Computed values

1. isolated neutral Sc–In diatomic system, lowest electronic state found, unrestricted calculation: scalar-relativistic CCSD(T) (remark: unlike r2SCAN's) net number of unpaired spins at a separation of 0.35 Å 0.00, net number of unpaired spins at a separation of 1.5 Å 0.00, net number of unpaired spins at a separation of 1.6 Å 0.00, net number of unpaired spins at a separation of 2.2 Å 2
2. isolated neutral Ni–Rb diatomic system, lowest electronic state found, unrestricted calculation: scalar-relativistic ωB97M-V (remark: unlike r2SCAN's) net number of unpaired spins at a separation of 0.4 Å 1
3. isolated neutral Fe–Pb diatomic system, lowest electronic state found, unrestricted calculation: scalar-relativistic Hartree-Fock (remark: unlike r2SCAN's) net number of unpaired spins at a separation of 1.2 Å 6, net number of unpaired spins at a separation of 1.3 Å 6, net number of unpaired spins at a separation of 1.4 Å 6, net number of unpaired spins at a separation of 1.5 Å 6, net number of unpaired spins at a separation of 1.6 Å 6
4. an isolated pair of neutral Y atoms, lowest electronic state found, spin-unrestricted: scalar-relativistic ωB97M-V (remark: unlike r2SCAN's) net number of unpaired spins at a separation of 1.8 Å 0.00, net number of unpaired spins at a separation of 2.4 Å 0.00
5. an isolated pair of neutral V and Ge atoms, lowest electronic state found, spin-unrestricted: scalar-relativistic LDA (remark: unlike r2SCAN's) net number of unpaired spins at a separation of 2.2 Å 5
6. isolated neutral In–Lu diatomic system, lowest electronic state found, unrestricted calculation: scalar-relativistic MP2 (remark: unlike r2SCAN's) net number of unpaired spins at a separation of 1.4 Å 2
7. isolated neutral Li–Sr diatomic system, lowest electronic state found, unrestricted calculation: scalar-relativistic MP2 (remark: less sure, as one determinant describes the pair poorly; unlike r2SCAN's) net number of unpaired spins at a separation of 1.3 Å 1, net number of unpaired spins at a separation of 1.4 Å 1, net number of unpaired spins at a separation of 1.5 Å 1, net number of unpaired spins at a separation of 1.6 Å 1
8. an isolated pair of neutral Cl and Mn atoms, lowest electronic state found, spin-unrestricted: scalar-relativistic r2SCAN net number of unpaired spins at a separation of 0.5 Å 0.00, net number of unpaired spins at a separation of 0.6 Å 0.00, net number of unpaired spins at a separation of 0.7 Å 2, net number of unpaired spins at a separation of 0.8 Å 2, net number of unpaired spins at a separation of 0.9 Å 2, net number of unpaired spins at a separation of 1 Å 4
9. isolated neutral Ne–Ga diatomic system, lowest electronic state found, unrestricted calculation: scalar-relativistic r2SCAN net number of unpaired spins at a separation of 2.8 Å 1
10. isolated neutral In–Ba diatomic system, lowest electronic state found, unrestricted calculation: scalar-relativistic r2SCAN net number of unpaired spins at a separation of 0.35 Å 3, net number of unpaired spins at a separation of 0.4 Å 1, net number of unpaired spins at a separation of 0.45 Å 1, net number of unpaired spins at a separation of 0.5 Å 1, net number of unpaired spins at a separation of 0.7 Å 1, net number of unpaired spins at a separation of 0.8 Å 3
11. isolated neutral C–Ta diatomic system, lowest electronic state found, unrestricted calculation: scalar-relativistic MP2 (remark: unlike r2SCAN's) net number of unpaired spins at a separation of 1 Å 1
12. isolated neutral N–Ar diatomic system, lowest electronic state found, unrestricted calculation: scalar-relativistic r2SCAN net number of unpaired spins at a separation of 0.35 Å 1, net number of unpaired spins at a separation of 0.4 Å 1, net number of unpaired spins at a separation of 0.45 Å 1, net number of unpaired spins at a separation of 0.5 Å 1, net number of unpaired spins at a separation of 0.6 Å 1, net number of unpaired spins at a separation of 0.7 Å 1
13. an isolated pair of neutral Ti and Kr atoms, lowest electronic state found, spin-unrestricted: scalar-relativistic Hartree-Fock (remark: unlike r2SCAN's) net number of unpaired spins at a separation of 0.9 Å 4, net number of unpaired spins at a separation of 1 Å 6, net number of unpaired spins at a separation of 1.2 Å 6, net number of unpaired spins at a separation of 1.3 Å 2, net number of unpaired spins at a separation of 1.4 Å 2, net number of unpaired spins at a separation of 2 Å 2
14. isolated neutral Nb–Bi diatomic system, lowest electronic state found, unrestricted calculation: scalar-relativistic CCSD(T) (remark: unlike r2SCAN's) net number of unpaired spins at a separation of 1.3 Å 0.00
15. isolated neutral Br–Pd diatomic system, lowest electronic state found, unrestricted calculation: scalar-relativistic r2SCAN net number of unpaired spins at a separation of 0.3 Å 1, net number of unpaired spins at a separation of 0.4 Å 1, net number of unpaired spins at a separation of 0.45 Å 1, net number of unpaired spins at a separation of 0.5 Å 1, net number of unpaired spins at a separation of 0.6 Å 1, net number of unpaired spins at a separation of 0.7 Å 1
16. isolated neutral Be–Hg diatomic system, lowest electronic state found, unrestricted calculation: scalar-relativistic r2SCAN net number of unpaired spins at a separation of 0.15 Å 2, net number of unpaired spins at a separation of 0.2 Å 2, net number of unpaired spins at a separation of 0.25 Å 2, net number of unpaired spins at a separation of 0.3 Å 2, net number of unpaired spins at a separation of 0.35 Å 2, net number of unpaired spins at a separation of 0.4 Å 2
17. isolated neutral Na–Sc diatomic system, lowest electronic state found, unrestricted calculation: scalar-relativistic r2SCAN net number of unpaired spins at a separation of 0.125 Å 2, net number of unpaired spins at a separation of 0.15 Å 2, net number of unpaired spins at a separation of 0.25 Å 0.00, net number of unpaired spins at a separation of 0.3 Å 0.00, net number of unpaired spins at a separation of 0.35 Å 0.00, net number of unpaired spins at a separation of 0.4 Å 0.00
18. isolated neutral Na–Te diatomic system, lowest electronic state found, unrestricted calculation: scalar-relativistic r2SCAN (remark: the basis may hold a barely bound electron too tightly) net number of unpaired spins at a separation of 0.2 Å 1, net number of unpaired spins at a separation of 0.4 Å 1
19. isolated neutral Ti–Zn diatomic system, lowest electronic state found, unrestricted calculation: scalar-relativistic r2SCAN net number of unpaired spins at a separation of 1.8 Å 4, net number of unpaired spins at a separation of 2 Å 4, net number of unpaired spins at a separation of 2.2 Å 4, net number of unpaired spins at a separation of 2.4 Å 4
20. an isolated pair of neutral F and Te atoms, lowest electronic state found, spin-unrestricted: scalar-relativistic r2SCAN net number of unpaired spins at a separation of 0.5 Å 1, net number of unpaired spins at a separation of 0.6 Å 1, net number of unpaired spins at a separation of 0.7 Å 1, net number of unpaired spins at a separation of 0.8 Å 1, net number of unpaired spins at a separation of 0.9 Å 1, net number of unpaired spins at a separation of 1 Å 1
21. an isolated pair of neutral Te and W atoms, lowest electronic state found, spin-unrestricted: scalar-relativistic r2SCAN net number of unpaired spins at a separation of 0.4 Å 2, net number of unpaired spins at a separation of 0.5 Å 2, net number of unpaired spins at a separation of 0.6 Å 0.00, net number of unpaired spins at a separation of 0.7 Å 0.00, net number of unpaired spins at a separation of 0.8 Å 0.00, net number of unpaired spins at a separation of 0.9 Å 0.00
22. isolated neutral N–N diatomic system, lowest electronic state found, unrestricted calculation: scalar-relativistic MP2 (remark: unlike r2SCAN's) net number of unpaired spins at a separation of 0.05 Å 0.00, net number of unpaired spins at a separation of 0.25 Å 0.00
23. isolated neutral Kr–Ag diatomic system, lowest electronic state found, unrestricted calculation: scalar-relativistic r2SCAN net number of unpaired spins at a separation of 2.4 Å 1, net number of unpaired spins at a separation of 2.6 Å 1, net number of unpaired spins at a separation of 2.8 Å 1, net number of unpaired spins at a separation of 3 Å 1
24. isolated neutral S–Mn diatomic system, lowest electronic state found, unrestricted calculation: scalar-relativistic Hartree-Fock (remark: unlike r2SCAN's) net number of unpaired spins at a separation of 0.7 Å 1, net number of unpaired spins at a separation of 0.9 Å 3, net number of unpaired spins at a separation of 1 Å 5
25. isolated neutral He–Hg diatomic system, lowest electronic state found, unrestricted calculation: scalar-relativistic LDA (remark: unlike r2SCAN's) net number of unpaired spins at a separation of 0.35 Å 0.00, net number of unpaired spins at a separation of 0.4 Å 0.00
26. isolated neutral F–Cl diatomic system, lowest electronic state found, unrestricted calculation: scalar-relativistic MP2 (remark: unlike r2SCAN's) net number of unpaired spins at a separation of 0.15 Å 0.00, net number of unpaired spins at a separation of 0.2 Å 0.00, net number of unpaired spins at a separation of 0.25 Å 0.00, net number of unpaired spins at a separation of 0.3 Å 0.00, net number of unpaired spins at a separation of 0.35 Å 0.00
27. isolated neutral V–Cu diatomic system, lowest electronic state found, unrestricted calculation: scalar-relativistic r2SCAN net number of unpaired spins at a separation of 1.8 Å 4, net number of unpaired spins at a separation of 2 Å 4
28. an isolated pair of neutral Sc and Bi atoms, lowest electronic state found, spin-unrestricted: scalar-relativistic Hartree-Fock (remark: unlike r2SCAN's) net number of unpaired spins at a separation of 1.8 Å 2, net number of unpaired spins at a separation of 2 Å 2
29. isolated neutral B–V diatomic system, lowest electronic state found, unrestricted calculation: scalar-relativistic PBE0 (remark: unlike r2SCAN's) net number of unpaired spins at a separation of 0.125 Å 2, net number of unpaired spins at a separation of 0.15 Å 2, net number of unpaired spins at a separation of 0.2 Å 2, net number of unpaired spins at a separation of 0.25 Å 2, net number of unpaired spins at a separation of 0.3 Å 2, net number of unpaired spins at a separation of 0.35 Å 2
30. isolated neutral O–Se diatomic system, lowest electronic state found, unrestricted calculation: scalar-relativistic r2SCAN net number of unpaired spins at a separation of 1 Å 2, net number of unpaired spins at a separation of 1.1 Å 2, net number of unpaired spins at a separation of 1.2 Å 2, net number of unpaired spins at a separation of 1.3 Å 2, net number of unpaired spins at a separation of 1.4 Å 2, net number of unpaired spins at a separation of 1.5 Å 2
31. an isolated pair of neutral Ta and Tl atoms, lowest electronic state found, spin-unrestricted: scalar-relativistic r2SCAN (remark: spin-contaminated, so the true ground state's may differ) net number of unpaired spins at a separation of 0.9 Å 2, net number of unpaired spins at a separation of 1 Å 2
32. isolated neutral Ar–Ga diatomic system, lowest electronic state found, unrestricted calculation: scalar-relativistic r2SCAN net number of unpaired spins at a separation of 0.2 Å 3, net number of unpaired spins at a separation of 0.25 Å 1, net number of unpaired spins at a separation of 0.3 Å 1, net number of unpaired spins at a separation of 0.35 Å 1, net number of unpaired spins at a separation of 0.4 Å 1, net number of unpaired spins at a separation of 0.45 Å 1